Simulation summary

* CaBiSe2F (P4/nmm): AM05 hole effective mass (harmonic mean over directions) 0.193 m_0
* Hg2Mg5S4Se3 (R3m): r2SCAN hole effective mass (harmonic mean over directions) 0.350 m_0